| Crystal | Space group | Case | Theory | Ionization potential [eV] | experimental value |
|---|---|---|---|---|---|
| CdK₂O₂ | Pbcn | (100) surface plane | r²SCAN+rVV10 | 3.02 | - |
| GaBAs2 | I-42d | (102) surface | r2SCAN meta-GGA | 5.18 | - |
| AgPdF4 | C2/m | (100) surface | r2SCAN meta-GGA | 6.93 | - |
| strontium gallium tantalate (Sr₂GaTaO₆) | I4/m | (121) surface plane | r2SCAN meta-GGA | 5.51 | - |
| SnPbK₂Br₂Cl₄ | P2₁/c | (100) surface plane | r²SCAN+rVV10 | 6.18 | - |
| Al₈As₆S₃ | Cmc2₁ | (010) surface plane | r²SCAN+rVV10 | 6.00 | - |
| Be₄Te₃Se | I4̄2m | (102) surface plane | r²SCAN+rVV10 | 5.66 | - |
| magnesium sulphide (MgS) | P6₃/mmc | (0001) surface plane | r2SCAN meta-GGA | 6.04 | - |
| cesium nitrate (CsNO₃) | Pmmn | (100) surface plane | r²SCAN+rVV10 | 5.55 | - |
| SnO(SO4) | C2/c | (110) surface | r2SCAN meta-GGA | 9.27 | - |
| SrCs₂F₄ | Cmce | (010) surface plane | r²SCAN+rVV10 | 6.52 | - |
| hafnium selenite (Hf(SeO₃)₂) | Pa3̄ | (111) surface plane | r²SCAN+rVV10 | 7.40 | - |
| HgBaTe₂ | Pa3̄ | (100) surface plane | r²SCAN+rVV10 | 5.55 | - |
| Al₂Ca₃Si₃O₁₂ | Ia3̄d | (110) surface plane | r2SCAN meta-GGA | 5.92 | - |
| GaSc₃O₆ | P2₁/m | (100) surface plane | r²SCAN+rVV10 | 6.78 | - |
| SnAg₂Se₂S | Cmc2₁ | (100) surface plane | r²SCAN+rVV10 | 5.57 | - |
| α-gallium(II) telluride | - | (201̄) surface plane | r²SCAN+D4 | 5.17 | GaTe (C2/m): ionisation energy 4.95 eV |
| Bi2O3 | Fd-3m | (111) surface | r²SCAN+rVV10 | 6.02 | - |
| brucite magnesium dihydroxide | P3̄m1 | (0001) surface plane | r2SCAN meta-GGA | 4.75 | - |
| Sr3CuO2(O2)2 | P21/c | (100) surface | r²SCAN+U | 4.43 | - |
| SrAl4O7 | C2/c | (100) surface | r2SCAN meta-GGA | 5.47 | - |
| Cd6GeTe8 | Imm2 | (100) surface | r²SCAN+rVV10 | 5.06 | - |
| Sb₄TeSe₅ | P2₁/c | (010) surface plane | r²SCAN+rVV10 | 5.24 | - |
| lanthanum oxybromide (LaOBr) | I4/mmm | (001) surface plane | r2SCAN meta-GGA | 7.48 | - |